Q: What does HISS give for Cl interstitial in amorphous In-Ga-Zn-O (In:Ga:Zn = 4:1:1) (averaged over sites, EF = CBM, ½Cl2 reference) (remark: a learned potential made the glass; not checked against measurements)?
A: The energy of formation for charge state -1 is -0.99 eV.

Task: estimate the rev-vdW-DF2 result for the CH2NC(CH3)NC/Ru(10-15) adsorption system (remark: this method missed its lab check).
Answer: reaction energy to form it from the gases CH4, NH3 and H2 3.40 eV

Q: What does rev-vdW-DF2 give for CH2CHC adsorbed on Ni(111) (remark: this method missed its lab check)?
A: The formation energy referenced to gas-phase CH4 and H2 is 3.11 eV.

Task: estimate the DD-PBE0 result for interstitial O in amorphous In-Ga-Zn oxide (In:Ga:Zn = 2:3:1) (at a site where it rests at charge 0 as a peroxide ion, with O bonded to Ga at 1.95 Å, In at 2.11 Å, and O bonded to Ga at 2.09 Å, In at 2.17 Å, In at 2.27 Å, Fermi level at the conduction band minimum, against ½O2) (remark: a learned potential made the glass; not checked against measurements, and a related check on crystals missed; a single hole may be bound too weakly; one site in one model; a lower form of another sort isn't counted).
Answer: energy of formation for charge state -1 -0.04 eV

Task: estimate the r²SCAN+rVV10//rev-vdW-DF2 result for Mo(CH3C(CH2)(CH3)N)((CH3)3CN) adsorbed on Mo(110) (remark: the same calculation in rev-vdW-DF2 missed its lab check; a ligand is bound by another atom than usual).
Answer: formation energy (reference phases: Mo(s), CH4(g), NH3(g), H2(g)) 3.38 eV

Q: What does HISS give for Cl interstitial in amorphous In-Ga-Zn-O (In:Ga:Zn = 5:1:3) (at a site where it rests at charge -1 as a chloride ion, with Cl bonded to Zn at 2.54 Å, Zn at 2.54 Å, Zn at 2.62 Å, In at 2.93 Å, Fermi level at the conduction band minimum, against ½Cl2) (remark: a learned potential made the glass; not checked against measurements; one site in one model)?
A: The energy of formation for charge state -1 is -1.39 eV.

Task: estimate the DFT-HSE06 result for the O-site N dopant in amorphous InGaZnO (In/Ga/Zn = 10/1/1) (relative to half a molecule each of N2 and O2, electron chemical potential at the CBM, O site originally bonded to In at 2.01, 2.12 and 2.14 Å) (remark: a learned potential made the glass; not checked against measurements, and a related check on crystals missed; one site in one model).
Answer: energy of formation for charge state +1 5.23 eV and energy of formation for charge state -1 4.41 eV

Q: What does RPBE//rev-vdW-DF2 give for RhCp adsorbed on Si-terminated MnP-type RhSi(011) (axes b < a < c) (remark: the same calculation in rev-vdW-DF2 missed its lab check)?
A: The reaction energy of formation from solid rhodium, gaseous CH4 and gaseous H2 is 5.38 eV.

Q: What does optB88-vdW//rev-vdW-DF2 give for CH3N(CH2)CH2CN(CH)CH3 adsorbed on Al/Co-terminated CoAl(110) (remark: the same calculation in rev-vdW-DF2 missed its lab check)?
A: The reaction energy to form it from the gases CH4, NH3 and H2 is 5.88 eV.

Task: estimate the HSE06 (relaxed in HSE06) result for the molecular N2 interstitial defect in low-density a-InGaZnO4 (5.53 g/cc) (site next to a void, relaxing at q = 0 to an N2 molecule with no N–metal bonds, Fermi level at the CBM, referenced to gas-phase N2) (remark: a learned potential made the glass; not checked against measurements; without dispersion; one site in one model; the glass itself moved as HSE06 relaxed it).
Answer: energy of formation for charge state 0 0.26 eV

Task: estimate the r²SCAN+rVV10//rev-vdW-DF2 result for CHCHC on the (111) surface of rhodium precovered with 2.0 CN species per nm² (surface cell area 1.01 nm²) (remark: the same calculation in rev-vdW-DF2 missed its lab check on clean surfaces; the slab's lower magnetic state isn't used).
Answer: formation energy referenced to gas-phase CH4 and H2 3.34 eV and E_ads − E_ads(clean surface), positive if weaker 0.01 eV

Q: What does optB88-vdW//rev-vdW-DF2 give for HfNCl3 on the mixed hafnium/nitrogen-terminated HfN (100) surface (remark: the same calculation in rev-vdW-DF2 missed its lab check)?
A: The formation energy (reference phases: Hf(s), HCl(g), NH3(g), H2(g)) is -8.85 eV.

Task: estimate the DFT-r2SCAN result for the O-site Cl dopant in amorphous InGaZnO (In/Ga/Zn = 4/2/3) (Fermi level at Ec, reference states 1/2 Cl2 and 1/2 O2, first shell of the O site before defect formation: Ga 1.82 Å, Zn 1.97 Å, Zn 2.02 Å, In 2.26 Å) (remark: a learned potential made the glass; not checked against measurements; one site in one model; includes a lasting rearrangement of the glass).
Answer: energy of formation for charge state +1 1.60 eV

Q: What does DFT-r2SCAN give for amorphous In-Zn-O (In:Zn = 2:1) containing one interstitial N2 molecule (site beside a cavity, molecular N2 when q = 0, metal-bonded through only one N, N–In bond length 2.61 Å, n-type limit with EF at the CBM, vs. N2 gas) (remark: a learned potential made the glass; not checked against measurements; without dispersion; one site in one model)?
A: The energy of formation for charge state 0 is 1.25 eV.

Task: estimate the rev-vdW-DF2 result for CH2NC adsorbed on Al/Rh-terminated RhAl(110) (remark: this method missed its lab check).
Answer: reaction energy to form it from the gases CH4, NH3 and H2 3.56 eV

Task: estimate the r²SCAN+rVV10//rev-vdW-DF2 result for CoCl on Co/Si-terminated CoSi(100) with 15.4 preadsorbed Si atoms per nm² (surface cell area 1.17 nm²) (remark: the same calculation in rev-vdW-DF2 missed its lab check on clean surfaces; the slab's lower magnetic state isn't used).
Answer: reaction energy of formation from solid cobalt, gaseous HCl and gaseous H2 -1.24 eV

Task: estimate the optB88-vdW//rev-vdW-DF2 result for CH3C(CH3)N adsorbate on TaSi2(10-12), Si-terminated (remark: the same calculation in rev-vdW-DF2 missed its lab check).
Answer: reaction energy to form it from the gases CH4, NH3 and H2 1.34 eV

Q: What does DFT-r2SCAN give for H_i point defect near the interface of a-HfO2 on a-In3GaZn2O8 (d = 0.8 Å from interface 2 into a-In3GaZn2O8, bonding: 1 O (q = +1), 1 In (q = -1), EF = VBM of a-In3GaZn2O8, reference: molecular H2) (remark: one site in one model; not checked against measurements)?
A: The formation energy for a defect charge of +1 is -2.08 eV and the formation energy for a defect charge of -1 is 3.25 eV.

Q: What does rev-vdW-DF2 give for the C(CH2)CCHCHCH ring adsorbed on Al/Sc-terminated Al3Sc(111) (remark: this method missed its lab check)?
A: The formation energy referenced to gas-phase CH4 and H2 is 5.87 eV.

Task: estimate the rev-vdW-DF2 result for Al(C2H5)3F adsorbate on RuAl(100), Al-terminated (remark: this method missed its lab check; some starts fell apart, so it may be short-lived).
Answer: formation energy (reference phases: Al(s), CH4(g), HF(g), H2(g)) 0.63 eV

Q: What does RPBE//rev-vdW-DF2 give for Mo(NH2)I3 on β-Mo2N(001) with both Mo and N atoms in the terminating layer (remark: the same calculation in rev-vdW-DF2 missed its lab check; the program warned about an electronic state; close to its periodic image, so may depend on the cell's size; some starts fell apart, so it may be short-lived)?
A: The formation energy (reference phases: Mo(s), HI(g), NH3(g), H2(g)) is -4.24 eV.

Q: What does rev-vdW-DF2 give for adsorbed CH3CH2C on Si–Ti-terminated C54-TiSi2(131) (lattice constants ordered a < b < c) (remark: this method missed its lab check)?
A: The formation energy referenced to gas-phase CH4 and H2 is 1.78 eV.

Task: estimate the DD-PBE0 result for F interstitial in amorphous In-Ga-Zn-O (In:Ga:Zn = 3:2:1) (averaged over sites, EF = CBM, ½F2 reference) (remark: a learned potential made the glass; not checked against measurements).
Answer: energy of formation for charge state -1 -3.36 eV

Task: estimate the rev-vdW-DF2 result for ring-C6 adsorbed on Si-terminated tetragonal WSi2(112) (ring-C6: a ring of bare carbon atoms) (remark: this method missed its lab check; the surface itself rearranges; a pose that displaces a surface atom is lower).
Answer: formation energy referenced to gas-phase CH4 and H2 11.70 eV

Task: estimate the RPBE//rev-vdW-DF2 result for Al(EtCp)I adsorbed on Al/Ni-terminated NiAl(110) (remark: the same calculation in rev-vdW-DF2 missed its lab check; some starts fell apart, so it may be short-lived).
Answer: formation energy (reference phases: Al(s), CH4(g), HI(g), H2(g)) 6.64 eV

Q: What does HISS give for an O vacancy near the interface of HfO2/SiO2 on Si(001) (2.7 Å into the amorphous HfO2 from interface 2, the first interface of SiO2 with HfO2, at a site bonded to 3 Hf, Fermi level at the VBM of Si, against O2 molecules) (remark: one site in one model; not checked against measurements)?
A: The formation energy for a defect charge of +1 is 6.06 eV and the formation energy for a defect charge of 0 is 7.01 eV.

Task: estimate the r²SCAN+rVV10//rev-vdW-DF2 result for Mo(CH3NCH2) adsorbed on Si-terminated tetragonal MoSi2(112) (remark: the same calculation in rev-vdW-DF2 missed its lab check).
Answer: formation energy (reference phases: Mo(s), CH4(g), NH3(g), H2(g)) 1.45 eV

Q: What does optB88-vdW//rev-vdW-DF2 give for the COOH/W(110) adsorption system (remark: the same calculation in rev-vdW-DF2 missed its lab check)?
A: The reaction energy to form it from the gases H2O, CH4 and H2 is 0.44 eV.

Task: estimate the DFT-r2SCAN result for an interstitial N2 molecule in amorphous In-Ga-Zn oxide (In:Ga:Zn = 1:4:1) (site next to a void, relaxing at q = 0 to an N2 molecule with no N–metal bonds, Fermi level at the CBM, referenced to gas-phase N2) (remark: a learned potential made the glass; not checked against measurements; without dispersion; one site in one model).
Answer: energy of formation for charge state 0 0.75 eV

Task: estimate the rev-vdW-DF2 result for atomic Al adsorbed on Al-terminated θ-CuAl2(001) (remark: this method missed its lab check).
Answer: ΔEf (reference: Al(s)) 0.06 eV

Q: What does r²SCAN+rVV10//rev-vdW-DF2 give for the CCHCHO/Co(0001) adsorption system (remark: the same calculation in rev-vdW-DF2 missed its lab check)?
A: The reaction energy to form it from the gases CH4, H2O and H2 is 4.28 eV.

Task: estimate the rev-vdW-DF2 result for CH3CHC adsorbate on Mo3Si(110), Si-terminated (remark: this method missed its lab check).
Answer: formation energy referenced to gas-phase CH4 and H2 2.59 eV